With r²SCAN, we obtain for InTaO4 (C2/m) (+1.5% uniaxial strain along [010], other dimensions held) a total energy per atom referenced to zero strain of 3.081 meV atom⁻¹ and an axial stress under uniaxial loading (tensile positive) of 4.533 GPa.
With SCAN+rVV10, we obtain for O5Sc2Sr2 (#123) (on the lattice of Ba2Sc2O5) a computed VBM–CBM gap of 2.2 eV.
With r²SCAN, we obtain for hexagonal lithium peroxide (+2% biaxial strain in the (11-20) plane) a total energy per atom referenced to zero strain of 3.475 meV atom⁻¹ and a ⟨σ∥⟩ (tension positive) of 3.342 GPa.
With GGA-PBEsol, we obtain for Ag3CaZn2 (#191) a softest optical mode frequency at q = 0 (negative if unstable) of 49.77 cm⁻¹.
Calculations on Ba2La2O5 (#12) with GGA-PBEsol yield a crystallographic density Dx of 6.105 g/cm³, an average nearest-neighbor distance of 2.426 angstrom, a unit-cell edge length a of 12.96 angstrom, a b-axis length of 4.349 angstrom, a cell parameter along the c axis of 7.407 angstrom and a β (conventional cell) of 124.5 degrees.
With B1WC, we obtain for selenium(IV) oxide (#19) a computed Eg (direct) of 4.698 eV.
With PET-OMat-S (machine-learned potential), we obtain for As2AuBa2Li (#187) (+2% biaxial strain in the (10-10) plane) (remark: without LO-TO splitting) an ω_max(Γ) of 330 cm⁻¹.
Calculations on F6RaRb (#200) (-2% uniaxial strain along [001]) with GGA-PBEsol yield a softest optical mode frequency at q = 0 (negative if unstable) of 67.43 cm⁻¹.
Calculations on InLaOTe2 (#29) (on the lattice of LaGaOTe2) with HSE yield a computed VBM–CBM gap of 0.8 eV.
With vdW-DF-C09, we obtain for ordered Ba0.75Ca0.25S (#65) an enthalpy of formation of -2.4 eV atom⁻¹.
With SevenNet-l3i5 (machine-learned potential), we obtain for As2BaCrNi (#119) (at 4 GPa) a V/N of 20 Å³ per atom.
Calculations on CuFeN (#129) (at 8 GPa) with r²SCAN yield a magnetic moment per atom of 1.2 μ_B/atom.